At the r2SCAN+rVV10 level, SiCl4 adsorbed on GaAs(100)-(2×2), ending in As-S pairs (coverage 0.78 × 10¹⁴ cm⁻², molecular state) shows a shortest nonbonded distance from Cl of the adsorbed species to As of the substrate surface of 3.67 Å and a largest change in Si–Cl bond distance upon adsorption of 0.012 Å.